{"compound": "amorphous multicomponent oxide with In, Ga and Zn cations in a mole ratio of 2:1:2", "system": "O atom (bonded to 1 In, 1 Ga and 1 Zn; 3.10 Å from the defect) at an O vacancy (charge 0; the missing O was bonded to 1 In, 1 Ga and 2 Zn; nearest metals Zn at 1.5 Å, Ga at 1.7 Å, In at 1.9 Å, Zn at 2.6 Å and Zn at 3.6 Å)", "method": "r²SCAN", "remark": "not checked against measurements; a learned potential made the glass; with the core hole its sign may differ", "ΔE_B(O 1s, initial state) with respect to the pristine-film O average [eV]": -0.20, "initial-state O 1s core-level shift (CLS) from the same atom's binding energy in the pristine structure [eV]": -0.11}
{"compound": "monoclinic ZrO2", "system": "carbon-on-oxygen substitution complexed with a germanium-on-zirconium substitution (C_O–Ge_Zr), charge -2, on the O site with 4 Zr at 2.15 to 2.27 Å, atom: Ge with 3 O at 1.82 to 1.93 Å and 1 C at 1.90 Å, part of the defect", "method": "PBEsol ΔSCF on r2SCAN geometries", "remark": "such values missed their lab check", "Ge 2p core-level binding energy shift relative to substitutional Ge on the Zr site in charge state 0 [eV]": -1.11}
{"compound": "the reaction SiH2I* → SiH2* + I* on Ni/Si-terminated NiSi(010) (axes b < a < c)", "method": "harmonic transition-state theory on rev-vdW-DF2", "remark": "this method missed its lab check on barriers", "log10(k_f/s⁻¹) at 200 °C": 10.3, "log10(k_f/s⁻¹) at 300 °C": 10.7, "log10(k_f/s⁻¹) at 400 °C": 10.9, "log10 k_b (s⁻¹ per site, unit coverages) at 300 °C": 3.4}
{"compound": "bulk solid In2O3", "space_group": "Ia-3", "system": "etch reaction 1/2 In2O3(s) + 3 HCl(g) + PMe3(g) → InCl3(PMe3)(g) + 1.5 H2O(g)", "method": "ωB97M-V//r2SCAN+rVV10", "remark": "only r2SCAN+rVV10 has a lab check's verdict; the last uptake includes an O atom's return to its site", "net reaction energy per atom removed [eV]": -1.65}
{"compound": "HfCp adsorbed on Si-terminated HfSi(210) (axes b < c < a)", "method": "rev-vdW-DF2", "Bader charge on the adsorbate (net) [e]": 0.52, "adsorbate-induced work function change, one adsorbate per 1.07 nm² [eV]": -0.65, "maximum harmonic vibrational wavenumber of the adsorbate [cm-1]": 3146}
{"compound": "Si(100)-(2×1), with one F on each dimer atom", "system": "one impact of a neutral 15 eV Ar atom, incident along the normal, aimed at a point 0.1 Å from the highest atom, which is F, on a line that passes 0.11 Å from F 1.5 Å above the top and 0.60 Å from Si at the top, slab at 0 K, depths below the host's highest atom, negative above it", "method": "r2SCAN molecular dynamics", "remark": "one trajectory, not a mean", "projectile depth in the 1.3 fs snapshot [Å]": -4.76, "projectile depth in the 8.9 fs snapshot [Å]": -4.11, "projectile depth in the 16.7 fs snapshot [Å]": -3.46, "projectile depth in the 23.9 fs snapshot [Å]": -2.96, "projectile depth in the 28.5 fs snapshot [Å]": -2.77, "projectile depth in the 70 fs snapshot [Å]": -2.45}
{"compound": "non-crystalline SiO2 with 4.1 surface OH groups per square nanometer", "system": "reaction CHO2* + H2O → HCOOH + OH* at a full inhibitor layer of HCOOH (bound by HCOOH + OH* → CHO2* + H2O; 4.1 per nm²), 1.45 nm² cell", "method": "optB88-vdW//r2SCAN+rVV10", "remark": "r2SCAN+rVV10 missed its lab check on layers' densities and losses; one patch of a glass that a learned potential made; the reference surface relaxed to a lower form; the slab has a lower form", "barrier height measured from the adsorbed state [eV]": 0.39, "transition-state energy relative to the separated reactants [eV]": -0.19, "reaction energy to the adsorbed products, relative to the separated reactants [eV]": -0.77, "energy of the separated products relative to the separated reactants [eV]": -0.20, "energy cost of desorbing the volatile by-product [eV]": 0.56}
{"compound": "gaseous B(OiPr)3", "system": "name: triisopropoxyborane", "method": "ωB97X-D3(BJ)", "zero-point vibrational energy (ZPVE) [eV]": 8.277}
{"compound": "gaseous ScCl2(NEtMe)", "method": "PBE0-D3(BJ)", "r(Sc-Cl) between the central atom and the ligand [Å]": 2.313, "r(Sc-N) between the central atom and the ligand [Å]": 1.936, "intrinsic atomic orbital partial charge on the central scandium [e]": 1.31, "atoms-in-molecules (AIM) charge of the central Sc atom [e]": 1.97}
{"compound": "AlRu", "space_group": "Pm-3m, No. 221", "system": "randomly located oxygen interstitial defects (O_i), 6.1 per 100 lattice sites, atoms at rest, averaged over directions", "method": "PBEsol + Kubo-Greenwood", "remark": "not checked against measurements", "electrical resistivity in the T → 0 limit [uOhm cm]": 43.3, "specific residual resistivity of the defects ρ_0/c [μΩ cm per % of sites]": 7.1}
{"compound": "one Au atom on free-standing monolayer 1H-WS2 with a vacancy of one W and three of its S neighbours (cut from the upper face)", "method": "r2SCAN+rVV10", "remark": "not checked against measurements; from below, a trap on the path costs more to leave; leaving the opening costs more", "penetration barrier from above, relative to the landing site [eV]": 0.39, "penetration barrier from below, relative to the landing site [eV]": 0.31}
{"compound": "zircon (ZrSiO4)", "system": "zirconium vacancy (V_Zr), charge +1, spin 1/2, about C1 symmetry, nucleus: Zr with 8 O at 2.09 to 2.30 Å, 4.21 Å from the atom with the most spin", "method": "PBEsol on HSE06 geometries", "remark": "the state is in doubt", "e²qQ/h (⁹¹Zr) [MHz]": -26.4, "Voronoi spin population of the atom [electrons]": 0.000}
{"compound": "V(OH)2 + O⁺ + 2e⁻ channel in the electron ionization of gas-phase VO(OH)2", "method": "PBE0-D3(BJ)//ωB97X-D3(BJ)", "remark": "not checked against measurements", "thermochemical threshold at 0 K [eV]": 19.56}
{"compound": "the aqueous cleavage of the Si-O bond of Si(OSiH3)2(CH3)-OSiH3 (a cluster model of a low-k organosilicate) by water (helped by F⁻)", "system": "3 further explicit waters, etchant at 1 mol/L, associative path", "method": "PBE0-D3(BJ)/SMD//B3LYP-D4", "remark": "this method missed its lab check; the change with temperature is unreliable", "decadic logarithm of the Eyring–Polanyi rate per bond in s⁻¹ at 80 °C with etchant at 1 mol dm⁻³": -4.9}
{"compound": "hexagonal La2O3", "system": "copper interstitial defect (Cu_i)", "method": "DD-RSH-CAM", "remark": "a further charge may be stable; a lower state may be missing; this method missed its lab check", "highest stable charge state [e]": 3, "lowest stable charge state q [e]": -1}
{"compound": "amorphous Ga-Zn-O with Ga:Zn = 2:1", "system": "O atom (bonded to 3 Ga; 2.90 Å from the defect) at an O vacancy (charge 0; the missing O was bonded to 2 Ga and 2 Zn; nearest metals Ga at 1.4 Å, Ga at 1.6 Å, Zn at 2.1 Å, Zn at 2.6 Å and Ga at 3.4 Å)", "method": "HSE06 on r2SCAN geometries", "remark": "such values missed their lab check; a learned potential made the glass", "¹⁷O quadrupolar coupling constant C_Q [MHz]": 5.58}